DFT results

| Formula | Symmetry | Theory | Calculated band gap [eV] |
|---|---|---|---|
| V2NbCN2 | Imm2 | HSE06 hybrid DFT | 0.00 |
| CsRb2PF6 | R3 | CAM-B3LYP | 9.02 |
| AgSn2 | I4/mcm | TASK | 0.00 |
| NiCu5 | P-6m2 | HSE06 hybrid DFT | 0.00 |